Calculated properties

Be-doped BP (F-43m, 6.7×10²⁰ cm⁻³, 1.56% of B sites substituted) (neutral dopants in a periodic supercell, undoped r2SCAN lattice parameters) was studied in r²SCAN (remark: not checked against measurements), where its difference in Fermi level depth in the valence band (with SOC minus without, undoped host, rigid bands, equal hole count) equals 0.013 eV.
Within r²SCAN, Ge-doped BAs (F-43m, 5.7×10²⁰ cm⁻³, 1.56% of As sites substituted) (neutral dopants in a periodic supercell, undoped r2SCAN lattice parameters) (remark: not checked against measurements) is found to have a difference in Fermi level depth in the valence band (with SOC minus without, undoped host, rigid bands, equal hole count) of 0.062 eV.